Calculations on V_O near the SiO₂/GaN interface on the polar faces of GaN (1.4 Å into the amorphous SiO2 from interface 2, the N face, (000-1), of GaN against SiO2, at a site bonded to 2 Si) with hybrid DFT (HSE06) (remark: one site in one model; one charge is only metastable; includes a wider rearrangement of the stack; not converged with the cell's size; this method missed its lab check) yield a transition level above valence band of GaN (+2/+1) of 3.72 eV, a transition level below conduction band of GaN (+2/+1) of -0.51 eV, a transition level above valence band of amorphous SiO2 (+2/+1) of 4.76 eV and a transition level below conduction band of amorphous SiO2 (+2/+1) of 2.71 eV.